At the LDA + Kubo-Greenwood on PBEsol geometries level, antisite disorder in VSi2 in P6222 (long-range order parameter 0.90, where 1 is ordered and 0 random, atoms at rest, averaged over directions) (remark: not checked against measurements; the host has few or slow carriers, so it may be off severalfold) shows a residual resistivity of 150 μΩ cm.

At the rev-vdW-DF2 level, the band of the O-H stretch of hydrogen-bonded OH bonded to two Al (mixed with the O-H stretch of weakly hydrogen-bonded OH bonded to two Al; the highest in wavenumber of 3 such; one mode per cell) at the reacting site after the step O-H* + SiMe3Cl → O-SiMe3* + HCl on hydroxylated α-Al2O3(0001), with 15.3 bridging OH per nm² (1.4 nm² cell) (remark: such values missed their lab check in r2SCAN+rVV10; the product may have lower forms) shows a harmonic wavenumber of 3703 cm-1.

At the CCSD(T)//ωB97X-D3(BJ) level, the gas-phase dissociation Mo(NCMe) → Mo + MeCN (NCMe: acetonitrile) (remark: not checked against measurements) shows a bond dissociation energy at 0 K of 0.61 eV.

According to CCSD(T)//ωB97X-D3(BJ), the gas-phase dissociative electron attachment e⁻ + NbOCl → NbCl + O⁻ (remark: not checked against measurements; some of this molecule's thresholds have a large triples correction) has a thermochemical threshold energy at 0 K of 6.28 eV.

At the harmonic transition-state theory on rev-vdW-DF2 level, the reaction Mo(NH3)Cl* → MoCl* + NH3* on Mo/N-terminated β-Mo2N(001) (remark: this method missed its lab check on barriers) shows a log10 of the forward rate constant in s⁻¹ (200 °C) of 4.3, a log10 of the forward rate constant in s⁻¹ (300 °C) of 5.8 and a log10 of the forward rate constant in s⁻¹ (400 °C) of 6.8.

According to r2SCAN+rVV10, the band of the Ge-Si stretch of SiH2 bonded to C and Ge (mixed with the motion of the slab's own bonds; one mode per cell) at the reacting site after the step SiH3CH3(g) → SiH2CH3* + H* (at the two atoms of one dimer (bare Si and bare Ge)) on clean, 2×1-reconstructed (001) face of silicon (2.4 nm² cell) (remark: not checked against measurements; this method's intensities are noisy on Si and Ge, and weak ones by twofold or more; the product may have lower forms) has an infrared intensity (per cell, field normal to the surface) of 0.1 km/mol.

At the HSE06 ΔSCF on r2SCAN geometries level, an O atom (neighbours Zn at 1.95 Å (which has 5 O), Zn at 1.99 Å (4 O), Zn at 2.15 Å (4 O), In at 2.15 Å (6 O); 3.72 Å from the defect) at an O vacancy holding one H (charge -1; as H on metal; the missing O was bonded to 1 In, 1 Ga and 2 Zn; nearest metals Ga at 1.9 Å, Zn at 2.0 Å, In at 2.2 Å, Zn at 2.7 Å and Ga at 3.5 Å) in amorphous InGaZnO4 with a low mass density of 5.53 g cm⁻³ (remark: not checked against measurements; a learned potential made the glass; it may ionize in a larger cell; metals trap two of the electrons, and in HSE06 such forms are almost never as stable as charge +1; without the cell's charged background, about 0.2 eV higher per unit of positive charge) shows a core-level O 1s binding-energy shift (relative to its element's mean in the defect-free film) of -0.69 eV.

At the DFT (PBEsol) level, polar orthorhombic HfO2 (No. 29) with 3.12% of the anions replaced by N and 1.56% of the O sites vacant to balance charge (stress-free, Hf32O61N2 cell, uniform polarization reversal with the polar and spacer layers swapping roles) (remark: the same calculation in r2SCAN+rVV10 missed its lab check; another path to the same state is lower; real films switch at far lower fields) shows an intrinsic coercive field from the path's steepest slope (forward) of 18.0 MV/cm and an intrinsic coercive field from the path's steepest slope (backward) of 13.6 MV/cm.

According to scalar-relativistic r2SCAN, a free pair of neutral scandium and mercury atoms (lowest electronic state found) has a highest occupied orbital energy (0.7 Å apart) of -3.85 eV, a highest occupied orbital energy (0.8 Å apart) of -2.97 eV, a highest occupied orbital energy (0.9 Å apart) of -2.55 eV, a highest occupied orbital energy (1 Å apart) of -2.60 eV, a highest occupied orbital energy (1.1 Å apart) of -2.84 eV and a highest occupied orbital energy (1.2 Å apart) of -3.09 eV.

According to r2SCAN on r2SCAN+rVV10 geometries, the reaction P=O + H2O → P(OH)-OH of one molecule with one P=O bond in amorphous Si28B6P4O75 (BPSG, 3 B : 2 P : 14 Si) (at one 1.45 Å bond picked for a low transition state, with the attacked P bonded to 4 O, and the double bond's O to 1 P) (remark: not checked against measurements; the glass is a bond-switching model; other bonds change too) has an energy of the molecule beside the bond before it reacts (relative to the free gas and the empty glass) of 0.15 eV.

At the HSE06 on r2SCAN+rVV10 geometries level, wurtzite AlN with Mg on 33.3% of the cation sites and Ta on 16.7% of the cation sites (stress-free, one quasi-random Al24Mg16Ta8N48 cell, lowest unconstrained path found for polarization reversal in 48 formula units) (remark: the saddle is unconfirmed) shows a calculated band gap (at the transition state) of 2.62 eV.

According to r2SCAN + spin-orbit coupling, Mg2Ir5B2As in P4/mbm (r2SCAN structure) has a product ρλ of resistivity and mean free path (constant mean free path, along a) of 42.5 ×10⁻¹⁶ Ω m², a product ρλ of resistivity and mean free path (constant mean free path, along c) of 10.4 ×10⁻¹⁶ Ω m² and a product ρλ of resistivity and mean free path (constant mean free path, from the conductivity's mean over directions) of 21.0 ×10⁻¹⁶ Ω m².

According to DFT (PBEsol), perovskite LaLuO3 ((001) film at +1% biaxial strain, space group P21/m, pseudocubic axes a ≤ b, single domain at 0 K and fixed strain) (remark: not checked against measurements) has a lowest principal static permittivity of 26.5, a middle principal static permittivity of 32.1 and a highest principal static permittivity of 38.2.

At the optB88-vdW//rev-vdW-DF2 level, CH3(ads) on IrAl(110), mixed Al–Ir termination (1.02 nm² cell) (remark: not checked against measurements; the surface itself rearranges; at best metastable in rev-vdW-DF2; a forced packing, past saturation) shows a mean adsorption energy per adsorbate (negative if bound) (13.7 per nm²) of -0.92 eV.

According to r2SCAN+rVV10 with HSE06 band edges, interstitial Al in zinc-blende InP in F-43m (in the growth that favours it most, with chemical potentials relative to the elements of -0.76 eV for Al) (remark: a lower state may be missing; not checked against measurements) has a formation energy with Fermi level at valence band top (charge +2) of 1.18 eV and a formation energy with Fermi level at valence band top (charge +1) of 2.30 eV.

According to PBEsol on r2SCAN+rVV10 geometries, a slab model of the monoclinic ZrO2 (100) surface (P21/c, free-standing, 6 cation layers) (with 1 HF taken up on each face per 28 Å² cell) (remark: not checked against measurements; sensitive to the arrangement of H) has a magnitude of the difference between its faces' vacuum levels of 0.00 eV.

At the r2SCAN+rVV10 level, an O atom (bonded to H and C; donating an H bond to O) of intact adsorbed CF3COOH on O-covered Mo(110) (0.50 ML, threefold sites, 2×1) (coverage 0.89 per nm²) (remark: at best metastable, as a reacted form is lower) shows a bond length O-H of 1.09 Å, a bond length O-C of 1.27 Å, a hydrogen-bond length from H to its acceptor (donated to O) of 1.38 Å and a height above the adsorbate-free surface's top heavy atom of 2.3 Å.

At the HSE06//r2SCAN+rVV10 level, the reaction O(surface) + F2(g) → 2 F(surface) + 1/2 O2(g) on m-HfO2(-111), clean before modification, with 3.1 O nm⁻² converted to 2 F each (1.31 nm² cell) (remark: not checked against measurements) shows a mean reaction energy (from zero up to this coverage) of -5.28 eV.

According to transition-state theory on optB88-vdW//r2SCAN+rVV10, the reaction [CH3O3S]* + HfCp(NMe2)3 → NMe2* + [CH3O3S]Hf(C5H5)(NMe2)2* (HfCp(NMe2)3 = (cyclopentadienyl)tris(dimethylamido)hafnium) at a full inhibitor layer of methanesulfonic acid (bound by MeSO3H → CH3SO3* + ½ H2; 6.1 per nm²) on bare W(110) (1.48 nm² cell, gas at 10 Pa) (remark: not checked against measurements; from a constrained structure, not a true saddle; with estimated vibrations) has a log10 of the rate constant of the reaction from the adsorbed state in s⁻¹ (250 °C) of -79.9.

According to CCSD(T)//ωB97X-D3(BJ), the gas-phase dissociative electron attachment e⁻ + B(SiMe3)Cl2 → B(SiMe3)Cl + Cl⁻ (remark: not checked against measurements) has a thermochemical threshold energy at 0 K of 1.55 eV.

According to ωB97M-V//ωB97X-D3(BJ), the gas-phase dissociation ScCl3(CO) → ScCl2(CO) + Cl (remark: not checked against measurements) has a bond dissociation energy at 0 K of 4.78 eV.

According to LDA on r2SCAN+rVV10 geometries, the 180° domain wall on (21-30) in wurtzite Al0.833B0.167N (an IDB* with a kink every 2½ cells, whose step moves those kinks, one random arrangement of 216 sites) (remark: not checked against measurements; a lower form on the path isn't counted) has a wall energy of 336 mJ/m².

At the HISS + one-dimensional multiphonon theory with HSE06 coupling level, a substitutional Re impurity at the Si site in beta-N4Si3 in P63/m (net spin 0 μB at charge -1 and 1 μB at charge -2, in a metastable form at charge -1) (remark: one charge is never the lowest (negative U); other routes probably dominate; such values missed their lab check badly, and real capture can be far faster) shows a direct multiphonon capture cross-section at 300 K (hole capture at charge -2) of 2.4e-22 cm².

According to r2SCAN-D4//ωB97X-D3(BJ), the gas-phase ion-pair formation e⁻ + AlBr3(NCMe) → AlBr2(NCMe)⁺ + Br⁻ + e⁻ (NCMe: acetonitrile) (remark: not checked against measurements) has a thermochemical threshold energy at 0 K of 6.87 eV.

According to DFT (PBEsol), CaZnSn in P63/mmc (r2SCAN structure) has a ballistic conductance per area (across the (0001) plane) of 0.0535 ×10¹⁵ S/m², a ballistic conductance per area (across the (10-10) plane) of 0.115 ×10¹⁵ S/m², a ballistic conductance per area (across the (11-20) plane) of 0.118 ×10¹⁵ S/m² and a ballistic conductance per area (across the (10-11) plane) of 0.108 ×10¹⁵ S/m².

At the unimolecular rate theory on CCSD(T)//PBE0-D3(BJ) level, gaseous Mo(C6H6)2 (10 Pa in 100 Pa of N2) (remark: the same calculation in ωB97M-V missed its lab check on main-group rates) shows a log10 of an upper bound on the total one-step unimolecular decomposition rate in s⁻¹ (100 °C) of -32.1, a log10 of an upper bound on the total one-step unimolecular decomposition rate in s⁻¹ (200 °C) of -21.3, a log10 of an upper bound on the total one-step unimolecular decomposition rate in s⁻¹ (300 °C) of -14.3, a log10 of an upper bound on the total one-step unimolecular decomposition rate in s⁻¹ (400 °C) of -9.4 and a temperature at which an upper bound on the total one-step unimolecular decomposition rate reaches 0.01 s⁻¹ of 645 °C.

According to ωB97M-V//ωB97X-D3(BJ), the MoOCl3 + SiCl4 abstraction channel of the gas-phase MoOCl4 + SiCl3 reaction (remark: this method missed its lab check on transition metals' reaction enthalpies) has a reaction enthalpy at 298 K of -285.5 kJ/mol, a Gibbs energy of reaction at 100 °C and 1 bar of -288.0 kJ/mol, a Gibbs energy of reaction at 200 °C and 1 bar of -288.4 kJ/mol, a Gibbs energy of reaction at 300 °C and 1 bar of -288.6 kJ/mol and a Gibbs energy of reaction at 400 °C and 1 bar of -288.8 kJ/mol.

At the r2SCAN meta-GGA level, an O atom (neighbours Zn at 1.99 Å (which has 4 O), Ga at 2.00 Å (4 O), Zn at 2.09 Å (4 O), In at 2.17 Å (4 O); 2.26 Å from the defect) at an O vacancy (charge +1; the missing O was bonded to 2 In and 1 Ga; nearest metals Ga at 1.8 Å, In at 2.2 Å, In at 2.2 Å, Ga at 3.3 Å and Ga at 3.5 Å) in amorphous In-Ga-Zn-O (In:Ga:Zn = 1:1:2) (remark: a learned potential made the glass; it may ionize in a larger cell; this form is never the stable one in HSE06) shows a net s spin on the atom (in its PAW sphere) of 0.009 electrons and a net p spin on the atom (in its PAW sphere) of 0.047 electrons.

According to HSE06 on r2SCAN geometries, an O atom (neighbours Zn at 1.97 Å (which has 3 O), Zn at 1.97 Å (4 O), Zn at 2.11 Å (4 O), In at 2.15 Å (5 O); 3.37 Å from the defect) at an O vacancy (charge +1; the missing O was bonded to 1 In and 3 Zn; nearest metals Zn at 1.7 Å, Zn at 2.3 Å, Zn at 2.4 Å, In at 2.6 Å and Zn at 3.3 Å) in In-Zn-O in the amorphous phase (In:Zn at. ratio 1:5) (remark: not checked against measurements; a learned potential made the glass; this form is never the stable one in HSE06) has an isotropic ¹⁷O hyperfine coupling of -51.1 MHz, a principal ¹⁷O hyperfine value (smallest in size) of -37.9 MHz, a principal ¹⁷O hyperfine value (middle in size) of -38.2 MHz and a principal ¹⁷O hyperfine value (largest in size) of -77.1 MHz.

According to r2SCAN meta-GGA, an O atom (bonded to 4 In; 2.63 Å from the defect) at an O vacancy (charge +2; the missing O was bonded to 4 In; nearest metals In at 2.0 Å, In at 2.4 Å, In at 2.5 Å, In at 2.7 Å and In at 3.2 Å) in am-In2O3 (remark: such values missed their lab check; a learned potential made the glass; includes a lasting rearrangement of the glass) has a quadrupole coupling C_Q of ¹⁷O of 2.01 MHz and a field-gradient asymmetry η of 0.81.

At the DFT-LDA level, wurtzite Al0.67Sc0.33N with Be on 6.25% of the cation sites and compensating vacancies on 2.08% of the N sites (stress-free, one quasi-random Al29Sc16Be3N47 cell, single domain) (remark: not checked against measurements) shows an elastic constant C11 of 286 GPa, an elastic constant C12 of 146 GPa, an elastic constant C13 of 131 GPa, an elastic constant C33 of 180 GPa and an elastic constant C44 of 91 GPa.

At the RPBE on rescaled r2SCAN geometries level, a freestanding 1.71 nm thick membrane with (0001) surface orientation, made of Ru in P63/mmc (8 atomic layers, with 7.9 O atoms/nm² adsorbed in an ordered layer on the top face, 300 K, current along [11-20]) (remark: not checked against measurements) shows a ballistic conductance per width (Fermi level shifted by -0.2 eV) of 27.1 G₀/nm, a ballistic conductance per width (Fermi level shifted by -0.1 eV) of 26.8 G₀/nm, a ballistic conductance per width (Fermi level shifted by +0.1 eV) of 28.3 G₀/nm and a ballistic conductance per width (Fermi level shifted by +0.2 eV) of 28.8 G₀/nm.